Computed values

DFT-PBE run on ordered LiAgSnSb1.5As0.5 (Fmm2), -2.4% biaxial strain in the (100) plane, other dimensions held (remark: doubtful) finished: D(E) averaged from about 0.2 eV below to about 0.2 eV above E_F = 0.153 states/eV per atom
SCAN run on Br3 Rb4 Sb3 (Cm) (remark: doubtful) finished: D(E) averaged from about 0.2 eV below to about 0.2 eV above E_F = 0.252 states/eV per atom